Simulation summary

Task: estimate the HSE result for H_i–N_O in anatase titania (charge +1, spin 1/2, about Cs symmetry, nucleus: O with 3 Ti at 1.92 to 2.05 Å, 2.55 Å from the atom with the most spin, mean of 2 alike) (remark: this charge is never the stable one).
Answer: principal component of A(¹⁷O) with the smallest absolute value -5.47 MHz, intermediate-magnitude principal value of the ¹⁷O hyperfine tensor -5.95 MHz, largest-magnitude principal value of the ¹⁷O hyperfine tensor -32.4 MHz and core-polarization contribution to the ¹⁷O isotropic hyperfine coupling constant 7.45 MHz

Task: estimate the GGA-PBEsol result for an Zn(0001) substrate with a pseudomorphic Cu coating (remark: the same calculation in r2SCAN+rVV10 missed its lab check on wetting).
Answer: incremental formation energy per atom of layer 1 vs. unstrained bulk metal (negative values indicate wetting) 0.39 eV, incremental formation energy per atom of layer 2 vs. unstrained bulk metal -0.01 eV, incremental formation energy per atom of layer 3 vs. unstrained bulk metal 0.02 eV, change in surface energy on adding the first monolayer, relative to the bulk metal 1.07 J/m2, cohesive energy per atom of the first monolayer on the substrate, including film–substrate bonding, vs. free atoms (positive = bound) 3.69 eV and energy cost per atom of placing the first monolayer in the second layer, with the substrate's top layer above it -0.44 eV

Task: estimate the r²SCAN result for an O atom (bonded to 3 In and 1 Zn; 3.82 Å from the defect) at interstitial H (charge -1; as a hydroxyl; nearest metals Ga at 2.4 Å, Zn at 2.6 Å, Zn at 2.6 Å, In at 2.8 Å and Ga at 2.9 Å) in amorphous In-Ga-Zn oxide (In:Ga:Zn = 2:2:1) (remark: not checked against measurements; a learned potential made the glass; it may ionize in a larger cell; metals trap two of the electrons, and in HSE06 such forms are almost never as stable as charge +1; without the cell's charged background, about 0.2 eV higher per unit of positive charge; with the core hole its sign may differ).
Answer: initial-state chemical shift of the O 1s binding energy from its mean in the defect-free film 0.30 eV and initial-state O 1s core-level binding energy shift relative to the same atom in the defect-free structure 0.16 eV

Q: What does ωB97X-D3(BJ) give for the transition state for gas-phase ligand exchange between WOF4 and Al(CH3)3 to give WO(CH3)F3 and Al(CH3)2F (singlet path, step 2 of 2)?
A: The imag. freq. (abs. value) is 60 cm-1 and the total Hirshfeld charge of the reactant 1 fragment is -0.21 e.

Task: estimate the ωB97M-V//ωB97X-D3(BJ) result for gaseous SnMe2I (name: iododimethyltin).
Answer: change in cation energy upon geometry optimization from the neutral structure -0.89 eV and ΔE_relax (anion, neutral geometry → anion geometry) -0.73 eV

Q: What does PBEsol ΔSCF on r2SCAN+rVV10 geometries give for a surface Hf atom (bonded to 6 O, and to F of the adsorbate; 1.3 Å below the adsorbate-free surface's top heavy atom; one of 2 alike) beside reacted SiF4 (split into F3Si (on Hf and O) and F (on Hf)) on clean monoclinic HfO2(-111) surface (coverage 0.76 per nm²) (remark: its lab check passed, but had no case like this; its calibration, in a metal, may not carry over; other products may be lower; less sure for a transition metal in a compound)?
A: The EB(Hf 4f7/2) (adsorbate-free surface E_vac = 0, calibrated to one experimental line) is 21.34 eV.

Task: estimate the harmonic transition-state theory on rev-vdW-DF2 result for the reaction Ni(tmeda)(C2H4)Cl* → Ni(tmeda)Cl* + C2H4* on Al/Ni-terminated NiAl(110) (tmeda: tetramethylethylenediamine) (remark: this method missed its lab check on barriers; a bond is so stretched that an adsorbate may be little more than its pieces; only an estimate, as no saddle converged).
Answer: log10 kf(200 °C) in s⁻¹ 12.8, log10 kf(300 °C) in s⁻¹ 13.0 and log10 kf(400 °C) in s⁻¹ 13.1

Q: What does HSE06 on r2SCAN geometries give for a Zn atom (bonded to 4 O at 1.92 to 1.97 Å) in amorphous InGaZnO4 (cooled at 270 K/ps) (defect-free, quenched sample 2) (remark: such values missed their lab check; a learned potential made the glass; the sign means little, as η is near 1)?
A: The ⁶⁷Zn quadrupole coupling C_Q (eQV_zz/h) is 14.9 MHz.

Task: estimate the DD-r2SCAN result for the point defect C_N in beta-trisilicon tetranitride (on the N site with 3 Si neighbours at a mean 1.73 Å, net spin 1 μB at charge 0 and 0 μB at charge -1, in a metastable form at charge -1) (remark: such values missed their lab check).
Answer: PL band width W(0 K) for electron capture by the 0 state 0.67 eV and spectral width of the emission at T = 0 K (h⁺ capture, initial q = -1) 0.66 eV

Task: estimate the r²SCAN result for S on the Si site at the (110) twin boundary in MnP-type NiSi (1.47 solute atoms per nm²).
Answer: minimum S-Ni distance 2.22 Å, minimum S-Si distance 2.66 Å, Bader charge on the sulfur solute -0.69 e and normal expansion relative to the clean grain boundary 0.02 Å

Q: What does HSE give for V_O–V_Al in theta-aluminium oxide (charge -2, spin 1/2, on the Al site with 4 O at a mean 1.77 Å and the O site with 3 Al at a mean 1.83 Å, about Cs symmetry, nucleus: O with 4 Al at 1.81 to 2.02 Å, 1.99 Å from the atom with the most spin)?
A: The integrated p spin density inside the atomic PAW sphere is 0.036 electrons.

Q: What does r2SCAN-D4//ωB97X-D3(BJ) give for the gas-phase dissociation AlBr3(thf) → AlBr3 + THF (thf: tetrahydrofuran) (remark: not checked against measurements)?
A: The BDE at 0 K is 1.53 eV.

Q: What does rev-vdW-DF2 give for the reaction Al(N(CH3)2)3* + Ti(N(CH3)2)2Cl2* → Al(N(CH3)2)3Cl* + Ti(N(CH3)2)2Cl* on Al-terminated Al3Ti(110) (remark: this method missed its lab check; close to its periodic image, so may depend on the cell's size; a much lower path may exist)?
A: The barrier height from the separately adsorbed reactants is 1.46 eV.

Q: What does CCSD(T)//ωB97X-D3(BJ) give for the gas-phase dissociative electron attachment e⁻ + WF2Cl3 → WFCl3⁻ + F (remark: not checked against measurements)?
A: The thermodynamic energy threshold E_thr at 0 K is 2.23 eV.

Task: estimate the r2SCAN+rVV10 result for the reaction O-H* + W(NtBu)2(NMe2)2 → O-W(NtBu)2(NMe2)* + HNMe2 (first ligand exchange) on α-cristobalite SiO2(101) with 4.9 single silanols per nm² (1.63 nm² cell).
Answer: transition-state Bader charge of the reacting H atom 0.59 e, transition-state Bader charge of the reacting W atom 2.47 e and transition-state Bader charge of the reacting N atom -1.21 e

Q: What does r2SCAN-D4//ωB97X-D3(BJ) give for the gas-phase ion-pair formation e⁻ + CoHF2 → CoHF⁺ + F⁻ + e⁻ (remark: not checked against measurements)?
A: The thermodynamic energy threshold E_thr at 0 K is 11.07 eV.

Q: What does transition-state theory on r2SCAN+rVV10 give for the reaction RuCpEt(CO)2 → Ru(C5H5)Et(CO)* + CO (RuCpEt(CO)2 = dicarbonyl(cyclopentadienyl)(ethyl)ruthenium) on H-terminated Si(100)-(2×1), one H per surface dimer atom (1.18 nm² cell, gas at 10 Pa) (remark: this method missed its lab check on sticking probabilities; a lower path may exist; with estimated vibrations)?
A: The log10(A / s⁻¹) for the reaction from the adsorbed state at 250 °C is 13.3 and the log10 of the first-order rate constant for reaction of the adsorbed species, in s⁻¹, at 250 °C is -8.9.

Q: What does PBEsol ΔSCF on r2SCAN+rVV10 geometries give for a C atom (bonded to 3 H and N; 1.5 Å above the adsorbate-free surface's top heavy atom) of intact adsorbed Sn(NMe2)4 on Ru(0001)-(2×2) with 0.25 ML of O in hcp sites (coverage 0.99 per nm²) (remark: not checked against measurements; at best metastable, as a reacted form is lower; a bond of the surface opens)?
A: The C 1s core-level shift (CLS) from C bonded to 3 H and one N in the isolated Sn(NMe2)4 molecule, aligned to the vacuum level by adding the adsorbate-free slab's work function is -1.00 eV.

Q: What does r2SCAN+rVV10 give for one Sn atom on free-standing graphene with a four-atom hole (one C and its three neighbours) (where it lands, in a periodic sheet of 68 atoms)?
A: The work function on the side with the atom is 4.63 eV.

Task: estimate the HSE06 ΔSCF on r2SCAN+rVV10 geometries result for a Cl atom (bonded to Hf; one of 4 alike) of intact adsorbed HfCl4 on AlN(10-10), with one OH on each top Al and one H on each top N (coverage 1.08 per nm²) (remark: not checked against measurements; the surface is metastable, as it has a lower form).
Answer: ΔBE(Cl 2p3/2) vs. Cl bonded to Hf in HfCl4(g) -2.96 eV

Q: What does r2SCAN on HSE06 geometries give for F on O's site next to a vacancy of N in Si2N2O (space group Cmc21) (charge -1, spin 1/2, about C1 symmetry, nucleus: Si with 1 O at 1.63 Å and 3 N at 1.72 to 1.73 Å, 2.99 Å from the atom with the most spin)?
A: The spin-up minus spin-down electron count in the atom's Voronoi cell is 0.013 electrons.

Q: What does r²SCAN give for ZrO2 (polar orthorhombic Pca2₁) doped with Y on 6.25% of the cation sublattice and charge-balanced by vacancies on 1.56% of O sites ((111) film at +2% biaxial strain, one quasi-random Zr30Y2O63 cell, uniform polarization reversal with oxygen crossing the cation planes, through Pbcm) (remark: not checked against measurements)?
A: The polarisation switching barrier is 158.8 meV per formula unit, the energy of the switched state relative to the initial state, with the dopant sites unchanged is -2.3 meV per formula unit and the spontaneous polarization Ps (half the switched charge along c) is 72.4 μC cm⁻².

Task: estimate the LAK on r2SCAN geometries result for an O atom (bonded to 2 In and 2 Zn; 2.92 Å from the defect) at interstitial H (charge -1; as H on metal; nearest metals Zn at 1.6 Å, In at 1.9 Å, Zn at 2.7 Å, Zn at 2.8 Å and Zn at 2.8 Å) in amorphous indium zinc oxide with an atomic In:Zn ratio of 1:2 (remark: such values missed their lab check; a learned potential made the glass; the structure isn't a minimum in HSE06; usually not the lowest form at this charge).
Answer: ¹⁷O NMR quadrupolar coupling parameter C_Q 1.57 MHz

Q: What does r2SCAN ΔSCF on r2SCAN+rVV10 geometries give for a surface Ir atom (bonded to 9 Ir, and to O of the adsorbate; level with the adsorbate-free surface's top heavy atom; one of 2 alike) beside intact adsorbed CF3COOH on clean (111) surface of iridium (coverage 0.98 per nm²) (remark: its lab check passed, but had no case like this)?
A: The Fermi-referenced Ir 4f7/2 XPS binding energy calibrated to a single measured peak is 60.64 eV, the iridium 4f7/2 core-electron binding energy shift (ΔCEBE) from the same level in the substrate is -0.16 eV, the Ir 4f7/2 initial-state shift vs. the substrate line is -0.20 eV and the final-state contribution to the Ir 4f7/2 core-level shift relative to the substrate peak is 0.04 eV.